First-principles data

r2SCAN run on monoclinic Be2HgZnTeSe3 (space group Cm, No. 8), +1.6% biaxial strain in the (001) plane finished: longest Be–neighbour distance in the first coordination sphere = 2.509 Å, out-of-plane strain ε⊥ for the (001) orientation = -1.381 %